DFT results

Calculations on a Ni atom occupying a Si lattice site (Ni_Si) in titanium disilicide (TiSi2) [#70] (with a the shortest axis and c the longest) with r2SCAN + defect scattering theory (remark: not checked against measurements) yield an average residual resistivity per at.% over crystal directions, dilute limit of 26.1 μΩ cm per at.%, an a-axis residual resistivity per atomic percent in the dilute limit of 24.4 μΩ cm per at.%, a b-axis residual resistivity per atomic percent in the dilute limit of 24.9 μΩ cm per at.% and a dilute-limit defect resistivity per at.% for current along c of 29.0 μΩ cm per at.%.

Calculations on a C atom (bonded to 2 H, N and C; one of 2 alike) of intact adsorbed HNEt2 on bare RuAl(110) (coverage 1.00 per nm²) with r2SCAN+rVV10 yield a length of the shortest carbon–hydrogen bond of 1.09 Å, a largest bond length d(C–H) of 1.10 Å, a bonded C–N distance of 1.49 Å, a bonded C–C distance of 1.51 Å and a height h above the top non-H atom of the adsorbate-free slab of 3.2 Å.

Calculations on aqueous B–O hydrolysis (cluster: B(OH)2-OB(OH)2, model for: B2O3, reagent: H2O, assisting species: H3PO4) (3 further explicit waters, etchant at 1 mol/L, associative path) with r2SCAN-D4/SMD//B3LYP-D4 (remark: this method missed its lab check) yield a Δ‡G at 25 °C (greatest increase from the reactants or any preceding local minimum) of 38.5 kJ mol⁻¹ and a lg(k/s⁻¹) per bond from Eyring theory at 25 °C and c(etchant) = 1 mol/L of 6.0.

Calculations on polar orthorhombic (Pca21) ZrO2 with La on 12.5% of the cation sites, Si on 6.25% of the cation sites and compensating vacancies on 3.12% of the O sites (stress-free, one quasi-random Zr26La4Si2O62 cell, single domain, axis 1 the long one and 3 along the polarization as counted from fluorite) with GGA-PBEsol (remark: not checked against measurements; the polar phase is strongly distorted) yield an elastic modulus C44 of 54 GPa, an elastic modulus C55 of 45 GPa and an elastic modulus C66 of 67 GPa.